Simulation summary

Compound; Symmetry; Case; Theory; Density of states within about 0.2 eV of the Fermi level [states/eV per atom]
Pt4GeSi; P-6m2; constrained to the Ni4GeSi lattice; DFT-PBEsol; 0.386
palladium tin silicide Pd4Sn2Si3; Amm2; -; r²SCAN+rVV10; 0.388